Calculated properties

r2SCAN+rVV10 run on fluorinated rutile GeO2(110), with 5.6 terminal F and 5.6 bridging F per nm², etch step *GeF2 + HCl(g) → *GeF2-Cl + H (on 1 O) (HCl splitting its H-Cl bond), at a site with one Ge that starts bonded to O at 1.84, O at 1.84, O at 1.86, O at 1.86, F at 1.92 and F at 1.92 Å, 1.07 nm² cell (remark: not checked against measurements; other bonds change too; sensitive to the slab's thickness; the product isn't quite the equation's) finished: Ea (reverse) = 0.21 eV
harmonic transition-state theory on optB88-vdW//rev-vdW-DF2 run on elementary step SiHF2* + * → SiHF* + F* on NbSi2(10-12) with Si termination (remark: the same calculation in rev-vdW-DF2 missed its lab check on barriers; the surface itself rearranges) finished: log10(k_rev/s⁻¹) at 300 °C, per site at unit coverages = 8.2